Simulation summary

Q: What does HISS give for oxygen interstitial (O_i) in low-density amorphous InGaZnO4, density 4.75 g/cc (at a site where it rests at charge 0 as a peroxide ion, with O bonded to Zn at 1.95 Å, In at 2.15 Å, and O bonded to Zn at 2.12 Å, In at 2.29 Å, In at 2.31 Å, Fermi level at the conduction band minimum, against ½O2) (remark: a learned potential made the glass; not checked against measurements, and a related check on crystals missed; a single hole may be bound too weakly; one site in one model)?
A: The E^f (q = -1) is -0.25 eV.

Q: What does r2SCAN+rVV10//rev-vdW-DF2 give for cyclo[CH2CH2CHCHCH](ads) on Mo3Si(110), Si-terminated (remark: the same calculation in rev-vdW-DF2 missed its lab check)?
A: The formation energy ΔEf with respect to gaseous CH4 and H2 is 4.92 eV.